Simulation summary

crystal, system, method, remark, initial-state ΔBE(O 1s) vs. the O mean in the defect-free film [eV], "O 1s BE shift (initial state only, same atom, defective minus pristine) [eV]"
amorphous InGaZnO4 cooled from the melt at 3 K/ps, "O atom (neighbours Zn at 1.85 Å (which has 4 O), Ga at 1.91 Å (5 O), In at 2.21 Å (6 O); 2.18 Å from the defect) at an O vacancy holding one H (charge +1; as H on metal; the missing O was bonded to 1 In, 1 Ga and 2 Zn; nearest metals Ga at 1.9 Å, Zn at 2.1 Å, Zn at 2.5 Å, In at 2.6 Å and Ga at 3.5 Å)", DFT-r2SCAN, "not checked against measurements; a learned potential made the glass; without the cell's charged background, about 0.2 eV higher per unit of positive charge; with the core hole its sign may differ", -0.46, 0.45